Simulation summary

WC run on ZnBa₂O₂Br₂ [C2/m, No. 12] (remark: doubtful: it includes the strain energy of another functional's geometry) finished: enthalpy of formation = -2.22 eV/atom
DFT (r2SCAN) run on FeVNb [Imma, No. 74], (010)-plane biaxial strain: +2.4%, cell clamped out of plane (remark: doubtful) finished: min. optical phonon freq. at Γ (imag. as negative) = 150.6 1/cm
DFT (PBEsol) run on HfZr2Ti3Nb3Pd3 [Cmm2] finished: longitudinal wave speed c_L in a polycrystal = 5.005 km s⁻¹, S-wave velocity of the polycrystalline material = 2.440 km s⁻¹, Debye characteristic temperature from elastic data = 315.7 K
DFT (PBEsol) run on PbTi₂Sr₃O₉ [P3̄m1, No. 164] finished: calculated E_g = 2.38 eV
HLE16 run on SiGe [R3̄m, No. 166], +3% isotropic strain within the (112̄0) plane finished: calculated E_g = 0.42 eV [experimental value: Si0.5Ge0.5 (alloy, amorphous): optical gap 1.45 eV (film, hydrogenated a-Si,Ge:H, about 50 at.% Ge, glow discharge, Tauc plot)]
hybrid DFT (HSE06) run on Zn₃CuIr₂ [Cmmm, No. 65] finished: calculated E_g = 0.00 eV
SCAN run on AlCuNb₂ [I4/mmm, No. 139] finished: D(E) averaged from about 0.2 eV below to about 0.2 eV above E_F = 0.484 states/eV per atom, average electron speed at the Fermi level = 5.201 10⁵ m/s
DFT (LDA) run on TiZrSi₂ [P2₁/m, No. 11] (remark: doubtful: it includes the strain energy of another functional's geometry) finished: enthalpy of formation = -0.89 eV/atom